Calculated properties

Pd-In compound Pd<sub>3</sub>In [Pmmn], (100)-oriented surface, 4.6 Å film by mBEEF (remark: doubtful: it includes the strain energy of another functional's geometry) => surface energy per unit area 1.1 J m-2
Ti3TaCoAl5 [P4mm], neutral Al-on-Ti antisite (site 2 of 3), 40-atom cell by LDA => DOS within ~0.4 eV of E<sub>F</sub> 0.693 states/eV per atom
Mo-Pt-Ni compound MoPt<sub>3</sub>Ni<sub>3</sub> [P6<sub>3</sub>/m], (0001)-oriented surface, 4.3 Å film by SevenNet-l3i5 (machine-learned potential) => surface energy per unit area 1.5 J m-2
Sc-Co-Cu compound Sc<sub>4</sub>CoCu<sub>3</sub> [P4/mmm], (110)-oriented surface, 8.9 Å film by HISS (remark: doubtful) => work function φ 3.6 eV
Fe-Ni compound Fe<sub>3</sub>Ni<sub>2</sub> [Pmna] by PBEsol => DOS within ~0.2 eV of E<sub>F</sub> 0.948 states/eV per atom, spin polarization near E<sub>F</sub> -43.80 %, Hill shear modulus 77.14 GPa, isotropic Young's modulus in the Voigt–Reuss–Hill (VRH) scheme 204.3 GPa, maximum local spin moment 2.574 μB, ν (Hill average) 0.325 [lab value: Fe0.60Ni0.40 (alloy, Fm-3m): shear modulus 72 GPa (paramagnetic-state modulus); Fe0.6Ni0.4 (alloy, Fm-3m): ordered moment 2.44 μB (polycrystal, for Fe, 298 K, disordered, neutron scattering)]
Ir5Pt [Cmmm], (100) surface, 5.8 Å film by HSE06 => work function φ 5.6 eV
HfTi3C2N2 [P4mm], Mn substituting for Ti (site 1 of 3), 1 in 12 by PBEsol+DMFT => maximum dynamically screened moment of a d shell in the paramagnetic state 4.198 μB, largest instantaneous d-electron local moment 4.284 μB
Hg<sub>2</sub>SiTe<sub>4</sub> [I-4], Ga<sub>Si</sub> defect, 1 in 5 by r²SCAN => substitutional energy -0.2 eV